DFT results

4H-SiC, In(Si), 4H structure, h site of the Si sublattice, defect charge -1, scattering by free carriers omitted, mean over directions
functional: HSE06 (partly with r2SCAN force constants) + T-matrix and Boltzmann transport
remark: the same calculation in r2SCAN missed its lab check on dopants that give free carriers; the defect's scattering is probably a little low; from a small supercell, whose images affect the defect strongly
threshold defect concentration (10% decrease in lattice thermal conductivity κ_lat, 300 K): 1.1e+18 per cm³
threshold defect concentration (50% decrease in lattice thermal conductivity κ_lat, 300 K): 4.1e+19 per cm³